Calculated properties

| Crystal | Symmetry | Theory | Result |
|---|---|---|---|
| Pd4 Pt2 Sr1 | I4/mmm, #139 | r²SCAN | plasma frequency 4.67 eV; rms Fermi velocity 3.66 ×10⁵ m/s; resistivity times mean free path 10.0 ×10⁻¹⁶ Ω m²; lowest plasma frequency 4.27 eV; highest plasma frequency 5.39 eV; resistivity times mean free path along best axis 8.84 ×10⁻¹⁶ Ω m² |
| N3 Nb1 Sr2 | C2/c, #15 | r²SCAN | bulk over shear modulus 1.92; longitudinal sound speed 5.22 km/s; transverse sound speed 2.90 km/s; mean sound speed 3.23 km/s; Debye temperature 369 K; minimum lattice thermal conductivity 0.90 W/(m K) |
| Al1 Ni4 P1 Pd1 | P4/mmm, #123 | r²SCAN | nearest neighbours (Ni–P) 2.22 Å; nearest neighbours (Pd–Al) 2.56 Å |
| Au3 Ba2 Sn1 | Pmm2, #25 | r²SCAN | states at the Fermi level per eV per atom of its element (Ba 5d) 0.37; states at the Fermi level per eV per atom of its element (Au 5d) 0.046; states at the Fermi level per eV per atom of its element (Sn 5s) 0.048; states at the Fermi level per eV per atom of its element (Sn 5p) 0.64 |
| O6 Te1 W1 | Fm-3m, #225 | r²SCAN | theoretical least direct gap 2.28 eV; theoretical band gap with spin-orbit coupling 2.25 eV |
| Rb2 Sc2 Te6 U1 | C2/m, #12 | r²SCAN+rVV10 | distance to the next valence band of its spin 0.21 eV |
| C6H16O4SSn | P-1, #2 | r²SCAN+rVV10 | distance to the next valence band 0.04 eV |
| Li1 Sb1 Sr1 | Pnma, #62 | r²SCAN+rVV10 | field gradient Vzz (Li) 0.045 ×10²¹ V/m²; field gradient's asymmetry (Li) 0.66; quadrupole coupling size (Li) 0.043 MHz; highest NQR line (Li) 0.023 MHz; field gradient Vzz (Sr) 1.89 ×10²¹ V/m²; field gradient's asymmetry (Sr) 0.26 |
| Bi1 Cs2 Mg2 Sb1 | P4mm, #99 | r²SCAN+rVV10 | field gradient Vzz (Mg) 0.35 ×10²¹ V/m²; field gradient's asymmetry (Mg) 0.40; quadrupole coupling size (Mg) 1.68 MHz; highest NQR line (Mg) 0.489 MHz; field gradient Vzz (Bi) 4.62 ×10²¹ V/m²; field gradient's asymmetry (Bi) 0.00 |
| La2 S6 Ti1 V1 | P2_1/c, #14 | r²SCAN | distance to the next valence band of its spin 0.01 eV |
| La1 Ru1 Y1 | P-62m, #189 | r²SCAN | states at the Fermi level per eV per atom of its element (La 5d) 0.80; states at the Fermi level per eV per atom of its element (La 4f) 0.069; states at the Fermi level per eV per atom of its element (Y 4d) 0.64; states at the Fermi level per eV per atom of its element (Ru 4d) 0.31 |
| Ag1 Au2 Mg3 Sc2 | P-4m2, #115 | r²SCAN | interband ε2 (0.5 eV) 47; interband ε2 (0.75 eV) 61; interband ε2 (1 eV) 33; interband ε2 (1.25 eV) 25; interband ε2 (1.5 eV) 15; interband ε2 (2 eV) 10 |
| La3NiRh2In2Sn | Amm2 | r²SCAN | mean Bader basin volume (La) 22.0 Å³; mean Bader basin volume (Ni) 17.6 Å³; mean Bader basin volume (Rh) 25.0 Å³; mean Bader basin volume (In) 23.3 Å³; mean Bader basin volume (Sn) 24.5 Å³ |
| Cu1 Ho2 O5 Sr1 | Pnma, #62 | r²SCAN | density 7.94 g/cm³ |
| F4 K1 O1 Os1 | C2/m, #12 | r²SCAN | field gradient Vzz (K) -1.93 ×10²¹ V/m²; field gradient's asymmetry (K) 0.10; quadrupole coupling size (K) 2.82 MHz; highest NQR line (K) 1.41 MHz; field gradient Vzz (O) 6.25 ×10²¹ V/m²; field gradient's asymmetry (O) 0.02 |
| Ca2 Cu1 | Pnma, #62 | r²SCAN+rVV10 | mean Bader basin volume (Ca) 23.3 Å³; mean Bader basin volume (Cu) 38.2 Å³ |